tetragonal Zr2TiAgC (space group P4/mmm) by r2SCAN => dNN(Ti–C) 2.11 Å, dNN(Zr–C) 2.27 Å, dNN(Zr–Ag) 3.09 Å
orthorhombic Li2Tl (space group Cmcm) by r2SCAN => dNN(Li–Tl) 2.81 Å, smallest lithium–lithium separation d_min 2.85 Å
monoclinic LaAcI4 (space group P2/m) by r²SCAN+rVV10 => dNN(La–I) 3.25 Å, dNN(Ac–I) 3.31 Å
Sc2AuZn2 (space group I4mm) by r2SCAN => dNN(Au–Zn) 2.77 Å, dNN(Sc–Au) 2.86 Å, dNN(Sc–Zn) 2.87 Å
BaSrNi3 (space group P3m1) by r²SCAN+rVV10 => smallest nickel–nickel separation d_min 2.38 Å, dNN(Sr–Ni) 2.73 Å, dNN(Ba–Ni) 2.77 Å
LiVO2F2 (space group P21/c) by r2SCAN => dNN(V–O) 1.61 Å, dNN(V–F) 1.86 Å, dNN(Li–F) 1.90 Å
Li6CaCl8 (space group Fm-3m) by r2SCAN => dNN(Li–Cl) 2.61 Å, dNN(Ca–Cl) 2.66 Å
tetragonal LaMg2AuGe (space group I4mm) by r2SCAN => dNN(Au–Ge) 2.60 Å, dNN(Mg–Au) 2.70 Å, dNN(La–Ge) 3.25 Å
tetragonal VNiPt2 (space group I4/mmm) by r2SCAN => dNN(Ni–Pt) 2.66 Å, dNN(V–Pt) 2.66 Å
rhombohedral Na4U3NpN8 (space group R-3m) by r2SCAN => dNN(U–N) 2.24 Å, dNN(Np–N) 2.34 Å, dNN(Na–N) 2.64 Å
hexagonal Y8NiIn3 (space group P63mc) by r2SCAN => dNN(Y–Ni) 2.68 Å, dNN(Y–In) 3.09 Å
hexagonal ordered Ti2CSe0.5S0.5 (space group P-6m2) by r2SCAN => dNN(Ti–C) 2.16 Å, dNN(Ti–S) 2.52 Å, dNN(Ti–Se) 2.61 Å
hexagonal beryllium nitride (space group P63/mmc) by r2SCAN => dNN(Be–N) 1.64 Å
conichalcite (calcium copper arsenate hydroxide) by r²SCAN+U => dNN(H–O) 0.98 Å, dNN(As–O) 1.69 Å, dNN(Cu–O) 1.89 Å, dNN(Ca–O) 2.37 Å
trigonal LaScNpO6 (space group P-31c) by r²SCAN+U => dNN(Np–O) 2.06 Å, dNN(Sc–O) 2.11 Å, dNN(La–O) 2.46 Å
BaAuGa2Ge (space group I4mm) by r2SCAN => dNN(Au–Ga) 2.62 Å, dNN(Au–Ge) 2.66 Å, dNN(Ba–Ge) 3.45 Å